Computed values

| Crystal | Symmetry | System | Functional | Result |
|---|---|---|---|---|
| lithium peroxide | P$\bar{6}$m2 | +4.5% shear strain between [0001] and [11-20] | HSE06 | mean nearest-neighbour distance 1.763 Å; smallest first-neighbour distance of lithium 1.932 Å; maximum first-shell bond length around lithium 2.225 Å |
| MgK2ZnF6 | Fm-3m | - | PET-MAD-S 1.6 (machine-learned potential) | ΔE$_{f}$ -3.2 eV/atom |